wurtzite mercury sulfide(10-10) surface, 3.6 Å film / DFT (r2SCAN) / mean nearest-neighbour (NN) spacing: 2.473 angstrom / z_max − z_min of the slab's atomic positions: 1.730 angstrom / shortest interatomic distance: 2.473 angstrom